Simulation summary

BaMn₂O₄ [Pbcm] / r2SCAN+U+rVV10 / density: 5.65 g/cm³ / energy above competing phases: 68 meV/atom
C11b MoSi₂ / r2SCAN / density: 6.30 g/cm³ / energy above competing phases: -149 meV/atom / cohesive energy: 5.46 eV/atom / states at Fermi level: 0.07 per eV per atom; vs lab value: density = 6.26 g/cm³ (theoretical full density)